Computed values

crystal  space group  functional  result
ordered InAs0.5Sb0.5  #156  PBE  E_f -0.2 eV/atom
K2ReCl3Br3  #160  MACE-MPA-0 (machine-learned potential)  mean atomic volume 32 Å3/atom